Simulation summary

r²SCAN+rVV10 gives a t-HfO2 (101) slab in vacuum (P42/nmc, 6 cation layers) (indexed on a 3.6 × 3.6 × 5.2 Å cell, bare, doped with 1 Ta for Hf and 1 N for O per 45 Å² cell, dopants in the middle layers) (remark: not checked against measurements; the doped film is only metastable) a mean effective coordination number of Ta of 4.5, a mean bond length of Ta of 1.967 Å, a mean Bader charge of Ta of 2.84 e, a mean number of cations bound to N of 4, a mean bond length of N of 2.160 Å and a mean Bader charge of N of -1.60 e.